DFT results

formula	case	theory	result
krauskopfite (BaSi2O4(OH)2·2H2O)	(010)-oriented surface, top layer H (out of O2H), then H, OH, O, H, SiOH, 2 O (out of O2H) and BaO, from the bulk band edges	DFT-r2SCAN	electron affinity 0.98 eV
(10-10)-oriented Ba5V3O12F apatite surface	top layer BaO2, then Ba2O, from the bulk band edges	DFT-HSE06	ionization energy 6.56 eV